Calculated properties

1. BaGeP2 (space group I-42d, no. 122): PET-OMAD-S (machine-learned potential) elastic constant C44 15.56 GPa, Poisson's ratio (Hill average) 0.311, longitudinal speed of sound in a polycrystal 4.065 km/s, transverse speed of sound in a polycrystal 2.129 km/s, elastic Debye temperature 241.9 K
2. intermetallic ZrMo4 (100) surface (space group I4/m, no. 87), film thickness 14.3 Å: r2SCAN+rVV10 density of states within about 0.2 eV of the Fermi level 0.752 states/eV per atom
3. scandium titanium germanide (ScTiGe4) (space group Amm2, no. 38), (010) facet, film thickness 3.7 Å: GGA-PBEsol surface energy 1.54 J/m2
4. intermetallic Pd8Au (100) surface (space group I4/mmm, no. 139), film thickness 4.1 Å: GGA-PBEsol density of states within about 0.2 eV of the Fermi level 2.551 states/eV per atom
5. RuPt6Pd (space group P4/mmm), neutral Pd vacancy, 32-atom cell, from the pure elements: GGA-PBEsol formation energy 1.12 eV
6. Cu2ZnSnS4 (space group I-42m), Cr substituting for Zn, 1 in 5: LDA (remark: doubtful: it includes the strain energy of another functional's geometry) substitution energy 1.57 eV
7. SrPtIn (space group P213), (001) surface, 7.0 Å film: r²SCAN work function 3.74 eV
8. HfTiNiSi2 (space group I-4m2), (100) surface, 5.7 Å film: GGA-PBEsol work function 4.12 eV
9. zirconium nickel bismuth antimonide (Zr3Ni4Bi2Sb2) (space group Fmm2, no. 42), neutral Zr vacancy defect (site 1 of 2), periodic cell with 33 atoms: HSE calculated gap between filled and empty levels 0.000 eV
10. intermetallic HfTaNb (100) surface (space group I4mm, no. 107), film thickness 6.7 Å: GGA-PBEsol work function 3.64 eV
11. cobalt phosphoselenide (010) surface (space group Pca2_1, no. 29), film thickness 11.1 Å: LDA electron affinity 5.00 eV
12. intermetallic Ta5Fe (110) surface (space group P4/mmm, no. 123), film thickness 6.7 Å: PBEsol+DMFT largest lasting moment of a d shell in the paramagnet 0.812 μB, largest instantaneous moment of a d shell 1.891 μB, mass enhancement of the quasiparticles 1.156
13. intermetallic CaMgYZn (space group P4mm, no. 99): GGA-PBEsol lowest optical phonon at the zone centre (negative if imaginary) 116.3 cm⁻¹
14. lanthanum lead sulfide (La5Pb3S) (space group P6_3/mcm, no. 193): r²SCAN lattice constant a 9.667 Å, lattice constant c 7.153 Å
15. scandium tantalum niobium carbide (Sc3TaNb2C6) (space group C2/m, no. 12): r²SCAN shortest distance between two atoms 2.221 Å
16. D022 NbAl3 (space group I4/mmm), Cd substituting for Al (site 2 of 2), 1 in 27: rMS-RPBEl density of states within about 0.4 eV of the Fermi level 0.219 states/eV per atom
17. Co3PtNi2 (space group P3m1), (11-20) surface, 7.7 Å film: EAM (force field) surface energy 2.27 J/m2
18. indium gallium aluminum antimonide (In3GaAl2Sb6) (space group P2, no. 3), Zn replacing Al, 1/4 substitution: HSE calculated widest gap near the Fermi level 0.762 eV, calculated gap between filled and empty levels 0.000 eV
19. scandium iron silicide (Sc2Fe3Si) (space group P6_3/mmc, no. 194), (10-10) facet, film thickness 4.2 Å: r²SCAN magnetic moment 1.06 μB/atom
20. intermetallic Ti2TaRu6Al3 (10-10) surface (space group P-3m1, no. 164), film thickness 7.4 Å: GGA-PBEsol density of states within about 0.2 eV of the Fermi level 0.742 states/eV per atom
21. hafnium niobium carbide (Hf6NbC7) (space group R-3m, no. 166), neutral N interstitial defect, vs. pure elements, 42 atoms/cell: MACE-MPA-0 (machine-learned potential) (remark: doubtful) formation energy 2.12 eV
22. strontium gold antimonide (Sr2AuSb) (space group Fm-3m, no. 225), (110) facet, film thickness 5.5 Å: HSE surface energy 0.52 J/m2
23. Cr4Ru (space group I4/m), (100) surface, 9.6 Å film: r²SCAN density of states within about 0.2 eV of the Fermi level 0.939 states/eV per atom
24. intermetallic TaPd2 (010) surface (space group Immm, no. 71), film thickness 3.8 Å: GGA-PBEsol work function 5.16 eV
25. HfAsO4F (space group C2/m, no. 12), Se replacing O (site 1 of 3), 1/16 substitution: M06-SX calculated widest gap near the Fermi level 4.916 eV, calculated gap between filled and empty levels 4.916 eV
26. intermetallic Pt2AgZn2 (100) surface (space group P4/mbm, no. 127), film thickness 11.0 Å: SCAN+rVV10 density of states within about 0.2 eV of the Fermi level 0.242 states/eV per atom
27. magnesium cadmium zinc oxide (Mg3CdZn2O6) (space group Pmm2, no. 25), Cu replacing Zn (site 1 of 2), 1/8 substitution: GGA-PBEsol net spin moment of the cell 1 μB, largest spin moment on one atom 0.574 μB
28. scandium manganese sulfide (Sc2MnS4) (space group I4_1/amd, no. 141), Y replacing Sc, 1/8 substitution: HSE (remark: not the ground state) calculated widest gap near the Fermi level 1.715 eV, calculated gap between filled and empty levels 1.715 eV, net spin moment of the cell 20 μB, largest spin moment on one atom 4.388 μB
29. intermetallic VPd2Zn (110) surface (space group P4/mmm, no. 123), film thickness 7.7 Å: r2SCAN+D3(BJ) surface energy 2.27 J/m2
30. potassium indium iodide (KInI3) (space group R3, no. 146): PET-OMAD-S+D3(BJ) (machine-learned potential) volume 39.5 Å³/atom
31. intermetallic BaAgSn (100) surface (space group P4/nmm, no. 129), film thickness 4.9 Å: r²SCAN surface energy 0.57 J/m2
32. RbScHgBr6 (space group P312), (11-20) surface, 10.6 Å film: HSEsol calculated band gap 3.22 eV